Computed values

| crystal | space group | system | functional | surface energy σ [J/m²] |
|---|---|---|---|---|
| KBaPt3AuTl2In2 | Pm | (1 0 1) facet | GGA-PBEsol | 0.63 |
| MnFeB | Fmmm | (1 1 1) facet | r²SCAN | 2.21 |
| Mg3CdV4F16 | Cmm2 | (1 1 0) facet | r2SCAN+U | 0.84 |
| Sc7O3N4 | R3m | (01-15) surface | r²SCAN | 1.47 |